| compound | symmetry | functional | result |
|---|---|---|---|
| H2S | Pbcm | r²SCAN+rVV10 | stiffness coefficient c44 1.0 GPa; stiffness coefficient c55 5.6 GPa; stiffness coefficient c66 7.2 GPa |
| CaLa2VO6 | R-3 | r²SCAN+U | average volume per atom 13.3 Å³ per atom |
| Ag3RhF7 (silver rhodium fluoride) | Cm | DFT (r2SCAN) | worst-axis ρ0λ 112 ×10⁻¹⁶ Ω m²; degree of transport spin polarisation -99 % |
| Sc6Ru5Sn | Immm | DFT (r2SCAN) | ε2^inter(0.5 eV) 88; ε2^inter(0.75 eV) 66; ε2^inter(1 eV) 32; ε2^inter(1.25 eV) 24; ε2^inter(1.5 eV) 20; ε2^inter(2 eV) 14 |